Simulation summary

the product complex of the gas-phase ligand exchange TiI4 + Al(C2H5)3 → Ti(C2H5)I3 + Al(C2H5)2I (singlet) was studied in ωB97X-D3(BJ), where its Ti-I distance (bond that the reaction breaks) equals 2.80 Å, its Ti-I Mayer bond order (bond that the reaction breaks) equals 0.66, its Al-C distance (bond that the reaction breaks) equals 5.09 Å, its Al-C Mayer bond order (bond that the reaction breaks) equals 0.00, its Ti-C distance (bond that the reaction forms) equals 2.03 Å and its Ti-C Mayer bond order (bond that the reaction forms) equals 1.17.

Within r²SCAN ΔSCF, an O atom (neighbours Ga at 1.89 Å (which has 3 O), Zn at 1.98 Å (4 O), Zn at 2.06 Å (5 O), Zn at 2.08 Å (5 O); 2.72 Å from the defect) at an O vacancy (charge 0; the missing O was bonded to 3 Ga; nearest metals Ga at 1.4 Å, Ga at 1.6 Å, Ga at 3.3 Å, Zn at 3.3 Å and Zn at 3.3 Å) in amorphous multicomponent oxide with In, Ga and Zn cations in a mole ratio of 1:3:2 (remark: not checked against measurements; a learned potential made the glass) is found to have a core-level O 1s binding-energy shift (relative to its element's mean in the defect-free film) of -0.46 eV.

α-PbO2-type TiO2 with 4 Al for Ti and 4 Sb for Ti in 8 formula units (lowest arrangement found, stress-free, space group P2/c) was studied in r²SCAN+rVV10 (remark: not checked against measurements; the α-PbO2-type cell's phonons weren't tested), where its shortest lattice constant equals 4.453 Å, its middle lattice constant equals 4.921 Å, its longest lattice constant equals 5.443 Å, its volume per formula unit equals 29.82 Å³ and its largest displacement from an ideal site equals 0.13 Å.

Within GGA-PBEsol, the exchange of a solute W atom with a neighboring Ru vacancy in Ru (space group P6₃/mmc, #194) (2.64 Å hop along (0.33, 0.67, 0.5) in fractional coordinates) (remark: not checked against measurements) is found to have an energy barrier of 1.86 eV.